a 4-layer stack of GaSe in AbbA CaaC AbbA BaaB stacking, sites lettered from the bottom, anions in capitals by rev-vdW-DF2 (remark: not checked against measurements) => site-averaged electrostatic potential difference φ_2 − φ_1 (layers indexed bottom to top) 38.5 mV, site-averaged electrostatic potential difference φ_3 − φ_2 (layers indexed bottom to top) -25.9 mV, site-averaged electrostatic potential difference φ_4 − φ_3 (layers indexed bottom to top) -12.3 mV